Calculated properties

Q: What does HSE give for a La_Ga center in rhombohedral ZnInGaO4 in R3m, no. 160 (ordered approximant, zero net defect charge) (remark: its small supercell probably lowers the symmetry)?
A: The distance from La to O (the 3 nearest O) is 2.22 Å, the stretching force constant between La and O (the 3 nearest O) is 10.0 eV/Å², the distance from La to O (the 4th to 5th nearest O) is 2.29 Å and the stretching force constant between La and O (the 4th to 5th nearest O) is 6.4 eV/Å².

Task: estimate the transition-state theory on rev-vdW-DF2//r2SCAN+rVV10 result for the reaction O-H* + HfCpCl3 → O-Hf(C5H5)Cl2* + HCl (HfCpCl3 = trichloro(cyclopentadienyl)hafnium) at a full inhibitor layer of acetic acid (bound by AcOH + OH* → C2H3O2* + H2O; 3.4 per nm²), less one molecule per cell, on a-SiO2 with a surface OH coverage of 4.1 per nm² (surface cell area 1.45 nm², p = 10 Pa) (remark: not checked against measurements; one patch of a glass that a learned potential made; the slab has a lower form; with estimated vibrations).
Answer: Arrhenius activation energy of the reaction from the adsorbed state (250 °C) 0.66 eV, log10 of the rate constant of the reaction from the adsorbed state in s⁻¹ (250 °C) 6.8, log10 of the reverse rate constant in s⁻¹ (250 °C) 10.2, Arrhenius activation energy of desorption of the gaseous product (250 °C) 0.24 eV, log10 of the rate constant of desorption of the gaseous product in s⁻¹ (250 °C) 12.1 and log10 of the reaction probability per collision (250 °C) -4.0